DFT results

SnPd$_7$Te$_8$ [Cm], far pair | r2SCAN | d$_{min}$(Sn–Sn) 5.272 Å
Hf$_4$W$_2$Al$_5$Sn [P2/m], far pair | r2SCAN | d$_{min}$(Sn–Sn) 5.264 Å